Within DFT-PBEsol, CoPdSn2 in P-3m1, trigonal (using the CoCuSn2 cell parameters) is found to have a calculated band gap Eg of 0.0 eV.

ordered Cs1.25Rb0.75Te in Pm, monoclinic was studied in SCAN+rVV10, where its electron effective mass m* equals 0.28 m_e.